Simulation summary

## 6R-plumbous iodide
r2SCAN+rVV10 results
crystallographic density D$_x$: 5.99 g/cm³
energy above the convex hull of competing phases: -731 meV atom⁻¹
cohesive energy: 2.73 eV/atom
lab value: PbI2 (P-3m1): cohesive energy = 139.7 kcal/mol; PbI2 (hexagonal (brucite type), P-3m1): density = 6.16 g/cm³

## vacancy-ordered double perovskite potassium hexachlorotitanate(IV) in Fm$\bar{3}$m, cubic
r2SCAN+rVV10 results
crystallographic density D$_x$: 2.48 g/cm³
energy above the convex hull of competing phases: -80 meV atom⁻¹
cohesive energy: 3.78 eV/atom
lab value: density = 2.4 g/cm³ (298 K)

## cubic SrTiO3 in Pm-3m
DFT-r2SCAN results
crystallographic density D$_x$: 5.11 g/cm³
energy above the convex hull of competing phases: -46 meV atom⁻¹
cohesive energy: 6.45 eV/atom
lab value: density = 5.13 g/cm³ (synthetic)

## Na2DyCl5 in P21/c
r2SCAN+rVV10 results
crystallographic density D$_x$: 3.00 g/cm³